Simulation summary

1. Ba2AgSb2 (C2/m): r2SCAN+rVV10 Fermi-level DOS including spin-orbit effects 0.015 per eV per atom